Calculations on H trapped at a vacancy of W in WSi2 (I4/mmm) with r2SCAN+rVV10 on rescaled r2SCAN geometries (remark: not checked against measurements) yield a log10 of the vacancies per host atom needed to trap half of the H (100 °C) of -11.1, a log10 of the vacancies per host atom needed to trap half of the H (400 °C) of -6.4 and a log10 of the vacancies per host atom needed to trap half of the H (800 °C) of -4.3.